Simulation summary

We ran r2SCAN on HSE06 geometries on a chlorine-for-oxygen substitution next to a nitrogen-for-oxygen substitution in monoclinic zirconium(IV) oxide (P21/c) (charge -1, spin 1/2, on the O site with 4 Zr at a mean 2.21 Å and the O site with 3 Zr at a mean 2.09 Å, about C1 symmetry, nucleus: Zr with 6 O at 2.10 to 2.28 Å and 1 Cl at 2.42 Å, with the most spin) (remark: not checked against measurements) and found that its CQ(⁹¹Zr) is -22.0 MHz.
We ran PBEsol on HSE06 geometries on Si on Hf's site next to interstitial O in HfZrO4 (Pc) (polar orthorhombic phase, Hf and Zr in alternate (001) planes, charge -1, spin 1/2, about C1 symmetry, nucleus: Zr with 8 O at 2.13 to 2.45 Å, 2.29 Å from the atom with the most spin) (remark: this charge is never the stable one) and found that its CQ(⁹¹Zr) is -34.0 MHz and its spin-up minus spin-down electron count in the atom's Voronoi cell is -0.008 electrons.
When Al on Si's site next to a vacancy of O in ZrSiO4 (I41/amd) (charge 0, spin 1/2, about Cs symmetry, nucleus: Zr with 7 O at 2.07 to 2.25 Å, 3.69 Å from the atom with the most spin) is calculated with DD-PBE0 on HSE06 geometries, the CQ(⁹¹Zr) is -45.1 MHz and the spin-up minus spin-down electron count in the atom's Voronoi cell is 0.173 electrons.